First-principles data

Task: estimate the rev-vdW-DF2 result for the band of the antisymmetric C-H stretch of CH2 bonded to C and N (mixed with the symmetric C-H stretch of CH3 bonded to C; the higher in wavenumber of 2 such; one mode per cell) at the reacting site before the step (O)2Hf(NEtMe)2* + H2O → (O)2Hf(NEtMe)(OH)* + HNEtMe (earlier: Hf(NEtMe)4 binds at O-H and loses NEtMe as HNEtMe, then the grafted group loses NEtMe as HNEtMe to another O-H) on amorphous SiO2 surface carrying 4.1 × 10¹⁴ OH/cm² (A_cell = 1.5 nm²) (remark: not checked against measurements; one small patch, and a learned potential made the glass).
Answer: IR intensity per cell from the dynamic dipole normal to the surface 12 km/mol

Q: What does PBEsol give for the band of the Si-N stretch of N bonded to three Al and Si (mixed with the symmetric Al-N stretch of N bonded to three Al and Si; skeletal bend at Al bonded to four N; one mode per cell) at the reacting site after the step SiMe3(NMe2) → SiMe3* + NMe2* on bare AlN(10-10) (A_cell = 0.9 nm²) (remark: not checked against measurements; the product may have lower forms; rough, from few k-points)?
A: The integrated IR absorption intensity per cell, summed over both in-plane polarisations is 2.9 km/mol.